Simulation summary

When Cu2MoBr6 (R-3, #148) is calculated with HSE06, the highest spin moment of any atom is 1.843 μB.
When VPtS4 (P-3m1, #164) is calculated with LDA, the highest spin moment of any atom is 0.915 μB.
When Sr2FeCuO4 (C2/m, #12) (pressure: 3 GPa) is calculated with r2SCAN, the highest spin moment of any atom is 2.589 μB.
We ran TASK on MoPt2S4Te2 (C2/m, #12) and found that its highest spin moment of any atom is 1.846 μB.